Simulation summary

Formula, Space group, System, Method, Mean density of states in a window of roughly ±0.4 eV centred on E_F [states/eV per atom]
Ir2LaGeP, P4/nmm, "neutral iridium vacancy (V_Ir) (5-fold site), 30-atom simulation cell", r2SCAN+SOC, 0.489
AlB2-type TaB2, -, "oxygen substitutional on boron (O_B), 1 in every 16 substituted", MS2, 0.266
Ta3B4, Immm, "scandium substitutional on tantalum (Sc_Ta) (7-fold site), 1 in every 15 substituted", MGGAC, 0.233
Pt6WV, P-6m2, "gold substitutional on platinum (Au_Pt) (site 2 of 2), 1 in every 18 substituted", r²SCAN, 0.716